Calculated properties

Hf2 N4 Na1 Zr1 [#160], (0001) surface, another cut | r²SCAN+rVV10 | surface energy 1.38 J/m²
In1 O8 Sn2 Ta1 [#12] | HSE06 | calculated band gap 4.09 eV
C-doped GaAs (10^19.25 cm⁻³) grown at 725 °C with an anion share of 0 | VASP (PBEsol with hybrid band edges) | log10 of the holes per cm³ 18.72 | acceptor level 0.0205 eV | log10 of the compensating charge per cm³ 18.62 | supersaturation 1.33 eV
boron-doped 4H-SiC with a doping concentration of 10^18 cm⁻³, grown at 2025 °C, an anion share of 1 and a hydrogen pressure of 10^−0.5 bar | Our DFT code (r²SCAN) (remark: hydrogen from H2 or its compound with the anion, whichever gives it the lower chemical potential) | log10 of the holes per cm³ 17.41 | acceptor level 0.165 eV | supersaturation -1.05 eV
vacancy-ordered double perovskite Rb2SnBr6 | r²SCAN+rVV10 | volume 33.0 Å³ per atom
Si: silicon with 1 C, 1 N and 2 H added, and 1 Si removed, in charge state −1, structure 961af8 | Our DFT code (PBEsol) | energy from the start -0.11 eV
Mg3 Pd2 Pt1 [#65], (010) surface | learned potential, on a structure that it relaxed and DFT didn't | adsorption energy of C by a learned potential, which relaxed the structure 3.34 eV | adsorption energy of CH3 by a learned potential, which relaxed the structure 0.74 eV | adsorption energy of C less that of CH3 by a learned potential, which relaxed the structure 2.61 eV
knock-on displacement of Ga in GaN at a strain of −2% | VASP (LDA) | least electron energy that displaces 493 keV | energy of the Frenkel pair 11.1 eV | barrier against return 1.03 eV | pair's relaxation volume 14.1 Å³
Ag1 In1 Mg2 Te4 [#31] | HSE06 | calculated band gap 2.02 eV
Ru1 Y2 [#140] | GGA-PBE | energy above competing phases 18 meV/atom
Ag5 Ba1 [#191] | GGA-PBE | formation energy -0.18 eV per atom
Ca1 Ge1 Rh1 [#129] | r²SCAN | net magnetic moment 0.00 μB per atom